Calculated properties

transition structure for formation of SiHCl₂CH₃ and Ga(CH₃)₂Cl via gas-phase ligand exchange of SiHCl₃ with Ga(CH₃)₃, singlet path by ωB97X-D3(BJ) -> interatomic distance R(Ga-Cl) of the incipient bond 2.34 Å, MBO(Ga···Cl) for the bond being formed 0.51